Task: estimate the DFT (r2SCAN) result for Ag3SiS4 (space group I-42m).
Answer: nearest neighbours (Si–S) 2.13 Å and nearest neighbours (Ag–S) 2.52 Å

Q: What does DFT (r2SCAN) give for tetragonal Hf4Fe3Cu (space group P4/mmm)?
A: The nearest neighbours (Hf–Fe) is 2.70 Å and the nearest neighbours (Hf–Cu) is 2.80 Å.

Task: estimate the r²SCAN+rVV10 result for TlCuPaTe3 (space group Cmcm).
Answer: nearest neighbours (Cu–Te) 2.63 Å, nearest neighbours (Pa–Te) 3.05 Å and nearest neighbours (Tl–Te) 3.46 Å

Q: What does DFT (r2SCAN) give for hexagonal PaPuGa6 (space group P-6m2)?
A: The nearest neighbours (Ga–Ga) is 2.73 Å, the nearest neighbours (Pu–Ga) is 3.01 Å and the nearest neighbours (Pa–Ga) is 3.05 Å.

Q: What does DFT (r2SCAN) give for rhombohedral LiNbTeO6 (space group R3)?
A: The nearest neighbours (Te–O) is 1.90 Å, the nearest neighbours (Nb–O) is 1.92 Å and the nearest neighbours (Li–O) is 1.98 Å.

Task: estimate the DFT (r2SCAN) result for tetragonal GdMn4Al8 (space group I4/mmm).
Answer: nearest neighbours (Mn–Al) 2.58 Å and nearest neighbours (Gd–Al) 3.03 Å

Task: estimate the DFT (r2SCAN) result for monoclinic La3RuAg2 (space group P2/m).
Answer: nearest neighbours (La–Ru) 2.97 Å and nearest neighbours (La–Ag) 3.18 Å

Task: estimate the DFT (r2SCAN) result for trigonal AcGaAlH (space group P3m1).
Answer: nearest neighbours (Al–H) 1.81 Å, nearest neighbours (Ga–Al) 2.55 Å and nearest neighbours (Ac–H) 2.59 Å

Task: estimate the DFT (r2SCAN) result for tetragonal PdAg4Au4 (space group I4/mmm).
Answer: nearest neighbours (Ag–Au) 2.88 Å and nearest neighbours (Pd–Au) 2.88 Å

Q: What does DFT (r2SCAN) give for orthorhombic ZrNb2Ru5B2 (space group Cmmm)?
A: The nearest neighbours (Ru–B) is 2.20 Å, the nearest neighbours (Nb–Ru) is 2.65 Å, the nearest neighbours (Nb–B) is 2.69 Å and the nearest neighbours (Zr–B) is 2.71 Å.

Task: estimate the DFT (r2SCAN) result for hexagonal CaLa2Cu6 (space group P6/mmm).
Answer: nearest neighbours (Cu–Cu) 2.44 Å, nearest neighbours (Ca–Cu) 3.12 Å and nearest neighbours (La–Cu) 3.14 Å

Q: What does DFT (r2SCAN) give for monoclinic Rb2WO2F4 (space group C2/m)?
A: The nearest neighbours (W–O) is 1.81 Å, the nearest neighbours (W–F) is 1.92 Å and the nearest neighbours (Rb–F) is 2.98 Å.

Q: What does r²SCAN+rVV10 give for monoclinic C10H14Cl4 (space group P21)?
A: The nearest neighbours (C–H) is 1.08 Å, the nearest neighbours (C–C) is 1.33 Å and the nearest neighbours (C–Cl) is 1.74 Å.

Q: What does r²SCAN+U give for triclinic Rb2PuBr4F2 (space group P-1)?
A: The nearest neighbours (Pu–F) is 2.11 Å, the nearest neighbours (Pu–Br) is 2.79 Å and the nearest neighbours (Rb–F) is 2.88 Å.

Task: estimate the r²SCAN+U result for CaMn2PuO6 (space group Cm).
Answer: nearest neighbours (Mn–O) 1.95 Å, nearest neighbours (Pu–O) 2.28 Å and nearest neighbours (Ca–O) 2.32 Å

Task: estimate the DFT (r2SCAN) result for monoclinic Y5O4(SeO3)2Br3 (space group C2/m).
Answer: nearest neighbours (Se–O) 1.66 Å, nearest neighbours (Y–O) 2.19 Å and nearest neighbours (Y–Br) 2.99 Å

Q: What does DFT (r2SCAN) give for hexagonal La10In3As3 (space group P-62m)?
A: The nearest neighbours (La–As) is 3.08 Å, the nearest neighbours (La–La) is 3.08 Å and the nearest neighbours (La–In) is 3.20 Å.

Task: estimate the DFT (r2SCAN) result for monoclinic Ti45Se16 (space group C2/m).
Answer: nearest neighbours (Ti–Se) 2.53 Å and nearest neighbours (Ti–Ti) 2.66 Å

Q: What does DFT (r2SCAN) give for orthorhombic Sr2AgGeSi2 (space group Fmmm)?
A: The nearest neighbours (Si–Si) is 2.35 Å, the nearest neighbours (Ge–Si) is 2.43 Å, the nearest neighbours (Ag–Si) is 2.49 Å, the nearest neighbours (Sr–Ge) is 3.31 Å and the nearest neighbours (Sr–Ag) is 3.36 Å.

Task: estimate the r²SCAN+rVV10 result for CsRaP (space group Pnma).
Answer: nearest neighbours (Ra–P) 3.27 Å and nearest neighbours (Cs–P) 3.62 Å

Task: estimate the r²SCAN+rVV10 result for trigonal TlBaLaBr6 (space group P-31c).
Answer: nearest neighbours (La–Br) 2.94 Å, nearest neighbours (Ba–Br) 3.21 Å and nearest neighbours (Tl–Br) 3.30 Å

Task: estimate the r²SCAN+rVV10 result for monoclinic Rb2Tl2GeO4 (space group P21/m).
Answer: nearest neighbours (Ge–O) 1.74 Å, nearest neighbours (Tl–O) 2.34 Å and nearest neighbours (Rb–O) 2.67 Å

Q: What does DFT (r2SCAN) give for NbPd (space group P4/mmm)?
A: The nearest neighbours (Nb–Nb) is 2.80 Å and the nearest neighbours (Pd–Pd) is 2.80 Å.

Q: What does DFT (r2SCAN) give for tetragonal VPd5Au2 (space group I4/mmm)?
A: The nearest neighbours (Pd–Pd) is 2.70 Å, the nearest neighbours (V–Pd) is 2.70 Å and the nearest neighbours (Au–Au) is 2.81 Å.

Q: What does r²SCAN+rVV10 give for monoclinic La4RhPS2 (space group P2/m)?
A: The nearest neighbours (La–Rh) is 2.87 Å, the nearest neighbours (La–P) is 2.94 Å and the nearest neighbours (La–S) is 2.98 Å.

Q: What does DFT (r2SCAN) give for TiFe (space group Pm-3m)?
A: The nearest neighbours (Ti–Fe) is 2.54 Å.

Task: estimate the DFT (r2SCAN) result for CaGeN (space group P4/nmm).
Answer: nearest neighbours (Ge–N) 1.83 Å and nearest neighbours (Ca–N) 2.37 Å

Task: estimate the DFT (r2SCAN) result for YMgPd4Ga2 (space group R-3m).
Answer: nearest neighbours (Mg–Pd) 2.53 Å, nearest neighbours (Pd–Ga) 2.62 Å and nearest neighbours (Y–Pd) 2.94 Å

Q: What does r²SCAN+U give for Na4FeIn3O8 (space group R-3m)?
A: The nearest neighbours (Fe–O) is 2.10 Å, the nearest neighbours (In–O) is 2.18 Å and the nearest neighbours (Na–O) is 2.40 Å.

Q: What does DFT (r2SCAN) give for cubic Rb2LiInH6 (space group Fm-3m)?
A: The nearest neighbours (In–H) is 1.98 Å, the nearest neighbours (Li–H) is 2.19 Å and the nearest neighbours (Rb–H) is 2.95 Å.

Task: estimate the r²SCAN+rVV10 result for trigonal LaGaI (space group P-3m1).
Answer: nearest neighbours (Ga–Ga) 2.58 Å, nearest neighbours (La–Ga) 3.09 Å and nearest neighbours (La–I) 3.28 Å

Task: estimate the r²SCAN+rVV10 result for orthorhombic Pb2CdS3 (space group Imm2).
Answer: nearest neighbours (Cd–S) 2.60 Å and nearest neighbours (Pb–S) 2.77 Å